DFT results

r²SCAN+rVV10 run on Sr6Sb3O2 (space group I4/mmm, tetragonal) finished: Sr–O nearest-neighbor distance = 2.42 Å, Sr–Sb nearest-neighbor distance = 3.36 Å
r²SCAN run on CrNi5Pt6 (space group Immm, orthorhombic) finished: magnitude of ms(Cr) with SOC = 2.91 Bohr magnetons, magnitude of ms(Ni) with SOC = 0.89 Bohr magnetons, magnitude of ms(Pt) with SOC = 0.28 Bohr magnetons, total spin magnetization with SOC = 2.74 μB per formula unit
r²SCAN+U+rVV10 run on Cs2RbVBr6 (space group Fm-3m, cubic) finished: net magnetization = 0.063 T
r²SCAN+rVV10 run on C3H3CsN2O3S (space group P2_1/c, monoclinic) finished: single-crystal elastic constant C44 = 6.6 GPa, single-crystal elastic constant C55 = 15.9 GPa, single-crystal elastic constant C66 = 9.7 GPa, single-crystal elastic constant C15 = -1.0 GPa, single-crystal elastic constant C25 = 3.2 GPa, single-crystal elastic constant C35 = 1.3 GPa
r²SCAN run on β′-europium(III) molybdate finished: net magnetization = 0.47 T
r²SCAN run on Sr2ZnSn3 (space group Cm, monoclinic) finished: Bader partial charge averaged over Sr sites = 1.38 e, Bader partial charge averaged over Zn sites = -0.33 e, Bader partial charge averaged over Sn sites = -0.81 e
r²SCAN run on MgPd2In2 (space group P4/mbm, tetragonal) finished: formation energy from the elements = -0.56 eV atom⁻¹
r²SCAN run on YHf2Pd9 (space group P4/mmm, tetragonal) finished: ρλ product along the least favorable axis = 40.6 ×10⁻¹⁶ Ω m²
r²SCAN run on Y5Al2Sb (space group I4/mcm) finished: first-neighbor distance r(Al–Al) = 2.85 Å, Y–Al nearest-neighbor distance = 3.07 Å, Y–Sb nearest-neighbor distance = 3.31 Å
r²SCAN run on Y6N5 (space group C2/m, monoclinic) (remark: metallic, and in good metals electrons carry most of the heat) finished: Pugh's ductility index (B/G) = 1.35, speed of sound (longitudinal) = 7.00 km/s, transverse acoustic velocity = 4.27 km/s, Debye-averaged speed of sound = 4.72 km/s, Debye temperature = 554 K, κph,min = 1.3 W/m-K
r²SCAN run on NaZrVO5 (space group C2/c, monoclinic) finished: ΔE(VB1–VB2) = 0.33 eV
r²SCAN+rVV10 run on BaB2H6 (space group R3m) finished: hole effective mass in the ab plane = 7.8 m_e, hole effective mass along the c axis = 0.56 m_e